amorphous In-Ga oxide (In:Ga = 1:2), O atom (bonded to 3 Ga; 2.91 Å from the defect) at an O vacancy (charge +2; the missing O was bonded to 3 Ga; nearest metals Ga at 1.9 Å, Ga at 2.2 Å, Ga at 2.6 Å, In at 2.8 Å and Ga at 3.1 Å) by DFT-r2SCAN (remark: not checked against measurements; a learned potential made the glass; includes a lasting rearrangement of the glass; without the cell's charged background, about 0.2 eV higher per unit of positive charge; with the core hole its sign may differ) -> O 1s binding energy shift without final-state effects, relative to the O average in the defect-free film -0.17 eV, initial-state O 1s core-level shift (CLS) from the same atom's binding energy in the pristine structure 0.07 eV
amorphous Ga-Zn-O with Ga:Zn = 5:1, O atom (bonded to 3 Ga and 1 Zn; 3.83 Å from the defect) at interstitial H (charge +1; as a hydroxyl; nearest metals Ga at 2.5 Å, Ga at 2.6 Å, Ga at 3.1 Å, Ga at 3.4 Å and Ga at 3.5 Å) by DFT-r2SCAN (remark: not checked against measurements; a learned potential made the glass; without the cell's charged background, about 0.2 eV higher per unit of positive charge; with the core hole its sign may differ) -> O 1s binding energy shift without final-state effects, relative to the O average in the defect-free film 0.56 eV, initial-state O 1s core-level shift (CLS) from the same atom's binding energy in the pristine structure 0.30 eV